DFT results

PBEsol with a finer k-mesh on r²SCAN+rVV10 geometries run on ferroelectric Pca2_1 Hf0.5Zr0.5O2(001) film sandwiched between W(110) electrodes under short-circuit conditions, 8 cation planes thick, ordered alloy, bcc W strained to fit the film, abrupt single-domain model, polarization counted from cubic fluorite, with 1/6 O removed for each outermost cation at its top interface, at the top electrode (remark: the same calculation in r2SCAN+rVV10 missed its lab check; includes any change in the interface's bonding) finished: change in the electron barrier on polarization switching (pointing away from the electrode minus toward it) = -0.14 eV